r²SCAN run on Pt2HfSi (Cmcm) finished: field gradient Vzz (Pt) = -6.61 ×10²¹ V/m², field gradient's asymmetry (Pt) = 0.97, field gradient Vzz (Hf) = -4.27 ×10²¹ V/m², field gradient's asymmetry (Hf) = 0.02, quadrupole coupling size (Hf) = 348 MHz, highest NQR line (Hf) = 74.6 MHz
r2SCAN+rVV10 run on Ni2Ge(100) (Pnma)/SiO2(110) (I-42d) stack finished: shortest distance across = 2.03 Å, interface dipole = 0.95 eV
r²SCAN run on Dy2Zn(SO4)2(TeO3)2 (P-1), at 300 K finished: frequency below which heat is carried (90%) = 163 cm-1
r²SCAN run on Zr2FeSb (P21/m) finished: Curie Weiss temperature = -66 K
r2SCAN with spin–orbit coupling run on V6MoMn5 (Immm) finished: orbital moments (spins along b, Mo) = -0.004 μB, orbital moments (spins along c, Mo) = -0.003 μB
r²SCAN run on RbLiBiF6 (P-31c) finished: hole mass (in the ab plane) = 8.0 m_e
r²SCAN run on Y3ReC3 (Cmcm) finished: volume = 16.8 Å³ per atom
r2SCAN+rVV10 run on La3IrSb (Pnma) finished: field gradient Vzz (Ir) = 47.2 ×10²¹ V/m², field gradient's asymmetry (Ir) = 0.08, quadrupole coupling size (Ir) = 931 MHz, highest NQR line (Ir) = 466 MHz